{"formula": "monoclinic HfO2", "sg": "P21/c", "case": "Sc on Hf's site next to interstitial H, charge -1, spin 1/2, about C1 symmetry, nucleus: Hf with 7 O at 2.09 to 2.24 Å and 1 H at 2.35 Å, with the most spin", "xc": "hybrid DFT (HSE06)", "remark": "hardly checked against measurements for such a metal; this charge is never the stable one; the orbital term is left out, and may be large; the isotropic part lacks core polarization", "hafnium-177 hyperfine interaction tensor eigenvalue closest to zero [MHz]": -11.5, "principal component of A(¹⁷⁷Hf) with the second-largest magnitude [MHz]": -25.4, "principal component of A(¹⁷⁷Hf) with the largest absolute value [MHz]": -30.9}